First-principles data

(101) tetragonal Mn3B2 surface [P4/mbm], 7.7 Å thick film by EV93 → D(E) averaged from about 0.2 eV below to about 0.2 eV above E_F 0.826 states/eV per atom, spin polarization around the Fermi energy 21.66 %, maximum local spin moment 3.174 Bohr magnetons
trigonal TeP2O6ClF [P3] by r²SCAN+D3(BJ) → V/N 15.9 Å³/atom
LaCo2 [P6/mmm], (11-20) surface, 9.7 Å film by HSE06 (remark: doubtful: the cells may be in different spin or electronic states, so their differences needn't come from the stated change) → D(E) averaged from about 0.2 eV below to about 0.2 eV above E_F 0.322 states/eV per atom, spin polarization around the Fermi energy 15.62 %, maximum local spin moment 1.965 Bohr magnetons
(111) cubic Sc6In2O surface [Fm-3m], 20.5 Å thick film by LDA (remark: doubtful: it includes the strain energy of another functional's geometry) → γ_surf 1.49 J m-2
hexagonal K3AgF4 [P63/mmc] by HSE06 → computed band gap 4.21 eV
V2Mn3Ru3 [R3m], neutral Ru vacancy (site 2 of 3), 32-atom cell by MS-PBEl (remark: doubtful) → D(E) averaged from about 0.4 eV below to about 0.4 eV above E_F 0.976 states/eV per atom, spin polarization around the Fermi energy 6.61 %, total magnetic moment per cell 38.31 Bohr magnetons, maximum local spin moment 3.661 Bohr magnetons
(110) tetragonal Ta4Ir5Zn surface [P4/mmm], 8.1 Å thick film by r2SCAN → D(E) averaged from about 0.2 eV below to about 0.2 eV above E_F 0.711 states/eV per atom
Sc4PdGa3 [Pmm2], neutral Ga vacancy (site 3 of 3), 32-atom cell by GAM → D(E) averaged from about 0.4 eV below to about 0.4 eV above E_F 0.926 states/eV per atom